DFT results

Nd₃PS₃ in R3c
functional: r²SCAN
calculated density: 5.77 g/cm³
decomposition energy (negative if stable): 16 meV per atom

Ti₂ZnN in Cmcm
functional: r²SCAN+rVV10
calculated density: 5.83 g/cm³
decomposition energy (negative if stable): -6 meV per atom
cohesive energy Ec: 5.29 eV/atom
N(EF): 0.52 per eV per atom

chalcopyrite AgAlSe₂
functional: r²SCAN+rVV10
calculated density: 5.01 g/cm³
decomposition energy (negative if stable): -40 meV per atom
cohesive energy Ec: 3.79 eV/atom
measured: density = 5.07 g/cm³ (chalcopyrite, X-ray)

Sc₃AlC₄ in Immm
functional: r²SCAN
calculated density: 3.77 g/cm³
decomposition energy (negative if stable): 13 meV per atom
cohesive energy Ec: 6.33 eV/atom
N(EF): 0.22 per eV per atom

TaW₈ in I4/mmm
functional: vdW-DF-cx
calculated density: 19.14 g/cm³
decomposition energy (negative if stable): 2 meV per atom
N(EF): 0.36 per eV per atom

Na₂Ga₇Ge in P-4m2
functional: r²SCAN
calculated density: 5.04 g/cm³
decomposition energy (negative if stable): 30 meV per atom
cohesive energy Ec: 2.74 eV/atom
N(EF): 0.21 per eV per atom

SrGa₂Te₄ in Cccm
functional: r²SCAN+rVV10
calculated density: 5.33 g/cm³
cohesive energy Ec: 3.45 eV/atom

BaZn₂Sb₂ in Pnma
functional: GGA-PBEsol
calculated density: 6.35 g/cm³
decomposition energy (negative if stable): -31 meV per atom
N(EF): 0.06 per eV per atom